Simulation summary

LiBr, sheet; PBEsol (remark: doubtful); average Li-site bond length (7 nearest neighbors): 2.844 Å